r2SCAN+rVV10 with HSE06 band edges predicts that the YPt2(100) (Fd-3m)/SrMg2As2(0001) (P-3m1) contact (remark: this method failed a lab check: a barrier's change between two metals on one substrate) has an Ec − EF at the interface of 0.94 eV and an EF − Ev at the interface of 0.92 eV.